According to HSE06, Ca3AlO4F (I4/mcm) has a calculated minimum direct band gap of 6.890 eV and a hole effective mass (harmonic mean over directions) of 1.743 mₑ.